DFT results

CaLu2PbPo2 [P-3m1]; PBEsol; density ρ: 9.23 g/cm^3; density of states at the Fermi level: 0.15 per eV per atom